Simulation summary

When the Hf 4f core level of HfTiN$_2$ [P4/mmm, tetragonal] (reference: hafnium, in space group 194) is calculated with DFT (r2SCAN), the binding energy below the Fermi energy is 14.78 eV, the core-level shift (CLS) is 0.58 eV, the initial-state CLS is 0.30 eV and the final-state relaxation component of ΔBE is 0.29 eV.